DFT results

Ir(111), with a quarter layer of O in fcc hollows (2×2), surface O atom (bonded to Ir, and to Mo of the adsorbate; 0.8 Å above the adsorbate-free surface's top heavy atom) beside intact adsorbed MoF6, coverage 0.98 per nm²; r2SCAN on r2SCAN+rVV10 geometries (remark: partly dissociated, with a bond stretched by over 18%; a bond of the surface opens); ground-state partial charge on O from Bader analysis: -0.87 e; QTAIM charge of O in the presence of the core hole, including the hole's charge: -0.61 e
free-standing (010) slab of polar orthorhombic (Pca21) HfO2 with 4 cation layers, uncapped clean surfaces, c-axis polar; one-shot HSE06 on r2SCAN+rVV10 orbitals and geometries (remark: not checked against measurements); total energy of the corresponding bulk phase relative to the bulk m-phase (P21/c): 71.9 meV per cation
clean NiAl(110), surface Ni atom (bonded to 6 Al and 4 Ni, and to Mo of the adsorbate; 0.3 Å below the adsorbate-free surface's top heavy atom) beside intact adsorbed MoO2Cl2, θ = 1.08 nm⁻²; PBEsol ΔSCF on r2SCAN+rVV10 geometries (remark: its lab check passed, but had no case like this); Ni 2p3/2 binding energy (referenced to the Fermi level, calibrated to one measured line): 853.37 eV; Ni 2p3/2 binding energy shift relative to the substrate peak: 0.50 eV
pristine Cu(111), RuO4 adsorbed on a full inhibitor layer of CF3COOH (bound by CF3COOH → C2O2F3* + ½ H2; 6.1 per nm²), 1.48 nm² periodic slab model; optB88-vdW//r2SCAN+rVV10 (remark: not checked against measurements; it binds more strongly between the inhibitors); energy of molecular adsorption, with negative values meaning bound: -0.34 eV
SiMe3Cl adsorbed on bare W(110), coverage 0.88 per nm², intact; rev-vdW-DF2 (remark: the same calculation in r2SCAN+rVV10 missed its lab check; at best metastable, as a reacted form is lower in r2SCAN+rVV10); binding energy to the surface (negative if bound): -0.67 eV
wurtzite-structure AlN with an overall cation-site Y fraction of 25% and the dopants placed only in every other basal plane, no external stress, supercell composition Al36Y12N48; r2SCAN meta-GGA (remark: the same calculation in r2SCAN+rVV10 missed its lab check); ε∞,⊥: 5.08; high-frequency dielectric constant parallel to the c axis: 4.92
clean Si(001)-(2×1) with a single subsurface P dopant atom just under the site, reaction Si2H6(g) → Si2H5* + H* (dissociative adsorption) at the two atoms of one dimer (bare Si and bare Si), 2.36 nm² simulation cell; transition-state theory on r2SCAN+rVV10 (remark: this method missed its lab check on barriers); log10 of the rate coefficient in s⁻¹ for crossing the barrier out of the adsorbed state at 800 °C: 10.9; log10 of the rate coefficient in s⁻¹ for crossing the barrier out of the adsorbed state at 1000 °C: 11.2
H-precovered AlN(0001), reaction site excepted, reaction Mg(C5H5)2(g) + NH2* → NH(MgC5H5)* + C5H6(g) (exchange with a surface group; the two bonds swap partners) at a surface Al atom, θ(H) = 3/4, H adsorbed on a neighbouring Al atom, in-plane cell area 1.00 nm²; r2SCAN+rVV10 (remark: not checked against measurements; the surface rearranged as it relaxed); adsorption energy prior to reaction, negative for binding: -1.22 eV; energy of reaction between isolated reactants and isolated products: 0.03 eV; energy of reaction from isolated reactants to adsorbed products, before any product desorbs: -0.54 eV; E_des of the gaseous product: 0.57 eV
free-standing TiO2 in the rutile structure (P42/mnm, (100) slab, thickness = 8 cation layers), clean surface; r2SCAN+rVV10 (remark: not checked against measurements; the k-mesh can miss a band edge); ionisation potential averaged over the two faces: 7.83 eV; electron affinity averaged over both surfaces: 5.41 eV; calculated electronic band gap (counting any surface states): 2.4 eV
amorphous SiO2 with 4.1 OH per nm², reaction O-H* + WCl5 → O-WCl4* + HCl at a full inhibitor layer of acetic acid (bound by AcOH + OH* → C2H3O2* + H2O; 3.4 per nm²), less one molecule per cell,, 1.45 nm² cell, gas at 10 Pa; transition-state theory on r2SCAN+rVV10 (remark: not checked against measurements; an unconfirmed saddle; one patch of a glass that a learned potential made; the slab has a lower form; with estimated vibrations); Arrhenius activation energy for reaction from the adsorbed state (400 °C): 1.39 eV; log₁₀ of the Arrhenius prefactor for the surface reaction starting from the adsorbed state, in s⁻¹, at 400 °C: 13.2; base-10 logarithm of the unimolecular rate constant from the adsorbed state in s⁻¹ at 400 °C: 2.8; base-10 logarithm of the reactive sticking coefficient, 400 °C: -5.5
an interstitial N2 molecule in amorphous In-Ga-Zn oxide (In:Ga:Zn = 2:1:1), at a site beside a void where it rests at charge 0 as an N2 molecule, with N bonded to no metal, and N bonded to no metal, Fermi level at the conduction band minimum, against N2 gas; r2SCAN meta-GGA (remark: a learned potential made the glass; not checked against measurements; without dispersion; one site in one model); formation energy in charge state 0: -0.10 eV
tetragonal CaNi2Si2 (I4/mmm), relaxed using the r2SCAN functional; GGA-PBEsol; ⟨vF⟩: 5.63 ×10⁵ m/s
cubic OsAl (Pm-3m), Cl bound to the Al vacancy, 4 Al and 3 Os around Cl, one Os hop giving V_Os + Os_Al, vacancy E_f included, Cl uptake from HCl with H2 evolution, removed Al relative to its elemental phase; RPBE on rescaled r2SCAN geometries (remark: not checked against measurements); solution energy without ZPE correction: 5.60 eV; ZPE-corrected solution energy (ZPE from r2SCAN): 5.59 eV
removal of one oxygen atom from an isolated OAc molecule to leave CH3CO, parent molecule: the neutral radical of the acetato ligand; ωB97M-V//ωB97X-D3(BJ) (remark: not checked against measurements); dissociation energy at 0 K: 4.37 eV
Ti5 cluster adsorbed on monolayer WS2, without surface reaction; rev-vdW-DF2 (remark: the same calculation in r2SCAN+rVV10 missed its lab check; rests on an intact structure that is metastable against reacting with the surface); energy of the heaped or upright form less the flat-lying form: 0.11 eV
CsCl-type NiAl(110) / one sheet of 2H-TaS2 / CsCl-type NiAl(110) junction, listed from the bottom up, matched at 4:5:4 surface cells, strained by up to 1.4%, each crystal's close-packed rows turned from the last one's by 25° then 25°, taking the sheet's zigzag rows; PBEsol + Landauer transport (remark: the same calculation in r2SCAN missed its lab check on sharp joins of pure metals; an idealized interface); specific resistance: 9.14 fΩ m²; average electron reflection coefficient: 90.4 %; Landauer conductance per unit area: 0.09893 ×10¹⁵ S/m²
tetragonal (P42/nmc) HfO2 with Bi on 12.5% of the cation sites and compensating vacancies on 3.12% of the O sites, stress-free, one quasi-random Hf28Bi4O62 cell; r2SCAN+rVV10 (remark: not checked against measurements; the tetragonal cell is distorted, and is tetragonal only on average); bulk modulus (Voigt–Reuss–Hill average): 197 GPa; G_VRH: 69 GPa
the reaction TaH2Cp2* → TaHCp2* + H* on Si-terminated TaSi2(10-12); rev-vdW-DF2 (remark: this method missed its lab check; the barrier may be too low, as DFT didn't follow the whole path; the barrier may be far too high, as the path may not begin at the reactant's lowest pose); transition-state energy relative to the adsorbed reactant: 0.84 eV
the reaction MoO2I2* → MoOI2* + O* on Mo(111); harmonic transition-state theory on r2SCAN+rVV10//rev-vdW-DF2 (remark: the same calculation in rev-vdW-DF2 missed its lab check on barriers; a bond is so stretched that an adsorbate may be little more than its pieces; it probably has a faster way to split); lg(k_fwd/s⁻¹) at 200 °C: 5.6; lg(k_fwd/s⁻¹) at 300 °C: 6.9; lg(k_fwd/s⁻¹) at 400 °C: 7.9
polar orthorhombic (Pca21) Hf0.5Zr0.5O2 with Mo on 12.5% of the cation sites and compensating vacancies on 6.25% of the cation sites, stress-free, one quasi-random Zr14Hf12Mo4O64 cell, lowest unconstrained path found for polarization reversal in 32 formula units; DFT-LDA (remark: not checked against measurements); energy barrier for polarization reversal: 21.9 meV per formula unit
Ti:ZrO2 in the antipolar Pbca phase, 6.25 cation% Ti, Zr30Ti2O64 SQS supercell, one configuration, matched to the polar phase's (001) plane at 0% biaxial strain, own lowest-energy orientation; r2SCAN+rVV10; ECN(Ti): 6.4; mean bond length around Ti: 2.045 Å; ECN(Zr): 6.8; mean bond length around Zr: 2.147 Å; ECN(O): 3.4; mean bond length around O: 2.136 Å
amorphous Si3N4 with 4.3 NH2 and 4.3 NH per nm², reaction N-H* + MoCl5 → N-MoCl4* + HCl at a full inhibitor layer of benzoic acid (bound by PhCOOH + NH2* → C7H5O2* + NH3; 4.3 per nm²), 1.16 nm² cell, gas at 10 Pa; transition-state theory on r2SCAN+rVV10 (remark: not checked against measurements; a higher saddle may lie on the way; an unconfirmed saddle; its edge-sharing tetrahedra may be unusually reactive; one patch of a glass that a learned potential made; the by-product is still bonded; the slab has a lower form; with estimated vibrations); base-10 logarithm of the per-site net rate in s⁻¹ at 250 °C, assuming no competing reactions: -19.6; base-10 logarithm of the per-site net rate in s⁻¹ at 400 °C, assuming no competing reactions: -15.7; base-10 logarithm of the per-site net rate in s⁻¹ at 550 °C, assuming no competing reactions: -13.2
reaction N(CH3)2* + N2H4* → HN(CH3)2* + NH2NH* on Mo/N-terminated β-Mo2N(001); optB88-vdW//rev-vdW-DF2 (remark: the same calculation in rev-vdW-DF2 missed its lab check; a lower minimum lies just before the saddle; the top lies below the separated reactants or products); Ea relative to separately adsorbed reactants: -0.22 eV
gas-phase metathesis MoF6 + Al(N(CH3)2)3 → Mo(N(CH3)2)F5 + Al(N(CH3)2)2F; transition-state theory with Eckart tunneling on ωB97M-V//ωB97X-D3(BJ) (remark: not checked against measurements; overstated, as the saddle lies below the reactants); common logarithm of the high-pressure limiting rate coefficient in cm³ molecule⁻¹ s⁻¹ at 100 °C: -14.1; common logarithm of the high-pressure limiting rate coefficient in cm³ molecule⁻¹ s⁻¹ at 200 °C: -14.2; common logarithm of the high-pressure limiting rate coefficient in cm³ molecule⁻¹ s⁻¹ at 300 °C: -14.2; common logarithm of the high-pressure limiting rate coefficient in cm³ molecule⁻¹ s⁻¹ at 400 °C: -14.2
*Al(CH3)2Cl + *RuF5 → *Al(CH3)2ClF + *RuF4 on Al-terminated RuAl(100); harmonic transition-state theory on optB88-vdW//rev-vdW-DF2 (remark: the same calculation in rev-vdW-DF2 missed its lab check on barriers); log10(kf/s⁻¹) at 200 °C, per site at unit coverages: 8.7; log10(kf/s⁻¹) at 300 °C, per site at unit coverages: 9.5; log10(kf/s⁻¹) at 400 °C, per site at unit coverages: 10.1; base-10 logarithm of the per-site reverse rate constant in s⁻¹ at 300 °C and unit coverages: -11.2
cubic niobium metal (Nb) (Im-3m), Mg substituting for Nb at the unstable stacking fault for 1/2[1-11] slip on (110); r2SCAN meta-GGA (remark: not checked against measurements); E_seg at the site nearest the fault plane, negative for binding: -0.076 eV; change in fault energy per 1% of sites, estimated for a dilute random solid solution: 2.3 mJ/m²
vanadium on Mo's site in free-standing monolayer MoS2 (2H) under 2% biaxial compression; HSE06 hybrid DFT (remark: a hybrid suits the metal reservoir poorly; a lower bound, as the guest's own compounds aren't counted; not checked against measurements); neutral dopant formation energy in Mo-rich conditions with bcc V as the dopant reference: 0.29 eV; neutral dopant formation energy in S-rich conditions with bcc V as the dopant reference: -2.59 eV
wurtzite GaN doped with 33.3% Gd on the cation sites, (0001) growth plane, +3% biaxial strain, one quasi-random Ga32Gd16N48 simulation cell, free of domain walls; r2SCAN+rVV10 (remark: this method missed its lab check); effective piezoelectric coefficient d33,f of a clamped film along the film normal: 9.71 pm/V
cubic carbon (C) (Fd-3m), chlorine at a substitutional site (ClC), -1 charge state with 2 unpaired e⁻, excluding scattering by free carriers; r2SCAN + T-matrix and Boltzmann transport (remark: this method missed its lab check on dopants that give free carriers; leaves out scattering by the defect's spin or reorientation); lattice thermal conductivity at 300 K for a defect concentration of 1 × 10¹⁷ cm⁻³: 2320 W/(m·K); κ_lat(300 K) at a defect concentration of 1×10¹⁸ cm⁻³: 2150 W/(m·K); phonon thermal conductivity at 300 K and a defect density of 1 × 10¹⁹ cm⁻³: 1440 W/(m·K); lattice thermal conductivity κL (300 K, 1e20 defects/cm³): 576 W/(m·K)
bromellite (beryllia), sulfur substitutional on oxygen (SO); DD-RSH-CAM (remark: a further charge may be stable); q_min (lowest stable charge state): -2 e
Si40O70 model of amorphous SiOₓ with x = 1.75, reaction Si-O + NH3 → Si-NH2 + H-O of one molecule with one Si-O bond, for a representative 1.63 Å Si–O bond, attacked Si coordinated by 3 O and 1 Si, leaving O by 2 Si, Si–O–Si angle 147°; PBE0-D3(BJ) on r2SCAN+rVV10 geometries (remark: the glass is a bond-switching model; the attacked bond doesn't fully break); calculated gamma-point energy gap of the simulation cell at the TS geometry: 6.58 eV; calculated zone-center band gap of the reacted supercell: 6.53 eV
MeOH adsorbed on bare TiN(100), coverage 0.86 per nm², intact; r2SCAN+rVV10 (remark: this method missed its lab check; the program warned about an electronic state); binding energy to the surface (negative if bound): -0.84 eV